According to HSE, TbAuSn (P6₃mc) has a undoped conductivity over relaxation time (300 K) of 56 ×10¹⁸ per Ω m s, a undoped conductivity over relaxation time (600 K) of 57 ×10¹⁸ per Ω m s and a undoped conductivity over relaxation time (900 K) of 60 ×10¹⁸ per Ω m s.